formula  space group  method  remark  softest optical mode frequency at q = 0 (negative if unstable) [1/cm]
trigonal NbMo3S7Se  P3m1  GFN1-xTB (tight binding)  doubtful: it relaxed to a cell whose proportions differ from the given one's by over 8%  11.45
NaLaHf2O6  I-42m  SevenNet-l3i5+D3(BJ) (machine-learned potential)  -  -119.7